[r²SCANh] Cu2GaAlS4 (copper gallium aluminum sulfide) in P-4m2: computed band-gap energy = 2.04 eV
[r²SCAN] Ti4TcSi3 (titanium technetium silicide) in I4/mcm: ΔH_f = -0.79 eV/atom